PET-OMAD-S (machine-learned potential) run on AuCuSn2 (space group No. 164), +0.75% uniaxial strain along [1-100] finished: energy relative to the unstrained cell = 0.209 meV/atom, uniaxial stress, positive in tension = 0.439 GPa
DFT (PBEsol) run on cubic BaSnO3, -1% uniaxial strain along [111] finished: energy relative to the unstrained cell = 1.163 meV/atom, uniaxial stress, positive in tension = -2.453 GPa
PET-OMat-S (machine-learned potential) run on MgZn7S6Se2 (space group No. 156), +1.5% biaxial strain in the (0001) plane finished: energy relative to the unstrained cell = 3.789 meV/atom, mean in-plane stress, positive in tension = 1.852 GPa
PET-MAD-S 1.6 (machine-learned potential) run on TiSnSSe3, ultrathin sheet, +3% uniaxial strain along a shortest lattice vector, other dimensions held finished: energy relative to the unstrained cell = 5.818 meV/atom, uniaxial stress, positive in tension = 1.543 N/m